DFT results

1. RbAg3Te2 (space group C2/m), (110) surface, 8.7 Å film: DFT-HSE06 calculated minimum direct band gap 1.522 eV
2. monoclinic NaSnF<sub>2</sub>Br(001) (space group P2<sub>1</sub>/m), 7.7 Å thick: DFT-HSE06 calculated minimum direct band gap 4.604 eV
3. Ba2AuN (11-20) surface (space group R-3m), 14.0 Å thin film: DFT-PBEsol calculated minimum direct band gap 0.442 eV
4. In8TeS2Se5 (space group Pm): HISS calculated minimum direct band gap 1.630 eV, hole effective mass (harmonic mean over directions) 0.336 m_0
5. orthorhombic Cs<sub>2</sub>Ni<sub>3</sub>S<sub>4</sub> (space group Fmmm): HISS calculated minimum direct band gap 3.411 eV
6. tetragonal Cs<sub>2</sub>AgAuCl<sub>2</sub>Br<sub>4</sub> (space group I4/mmm): DFT-HSE06 calculated minimum direct band gap 1.598 eV, hole effective mass (harmonic mean over directions) 0.424 m_0
7. BaPtTe (space group P63/mmc), (11-20) surface, 4.6 Å film: DFT-HSE06 calculated minimum direct band gap 0.670 eV
8. rhombohedral CaHgBr<sub>2</sub>(11-20) (space group R-3m), 10.4 Å thick: rev-vdW-DF2 (remark: doubtful: the result may owe much to the strain of another method's geometry) calculated minimum direct band gap 2.411 eV
9. tetragonal ordered Hg<sub>0.6</sub>Zn<sub>0.4</sub>Te(100) (space group I-4m2), 8.9 Å thick: DFT-PBEsol calculated minimum direct band gap 0.875 eV
10. monoclinic In<sub>2</sub>Ga<sub>3</sub>N<sub>3</sub>As<sub>2</sub>(010) (space group Cm), 7.2 Å thick: DFT-HSE06 calculated minimum direct band gap 1.540 eV
11. hexagonal SrHgPb(11-20) (space group P6<sub>3</sub>mc), 7.5 Å thick: DFT-HSE06 calculated minimum direct band gap 0.401 eV
12. PbZrF<sub>6</sub>, (110) surface slab, around 9 angstroms thick, outermost fluorine swapped out for hydrogen: DFT-r2SCAN calculated minimum direct band gap 3.383 eV
13. tetragonal B<sub>5</sub>N<sub>4</sub>P (space group I-4): DFT-PBEsol calculated minimum direct band gap 3.523 eV
14. trigonal Nb<sub>3</sub>TeI<sub>7</sub> (space group P3m1), free-standing 2D crystal, number of layers: 2: rVV10 (remark: doubtful: the gap is so narrow that the bands may be crossed or inverted) calculated minimum direct band gap 0.155 eV
15. rhombohedral KHS(11-20) (space group R3m), 12.3 Å thick: DFT-r2SCAN calculated minimum direct band gap 3.710 eV
16. Sr2SnI6 (space group C2/m), sheet, 2 layers: HSE06+D3 calculated minimum direct band gap 3.357 eV, hole effective mass (harmonic mean over directions) 1.147 m_0